Computed values

Crystal & Symmetry & Case & Functional & Computed HOMO-LUMO gap [eV] \\
\hline
Al4SbP3 & P-43m & Sn substituting for Sb, 1 in 4 & WC & 0.000 \\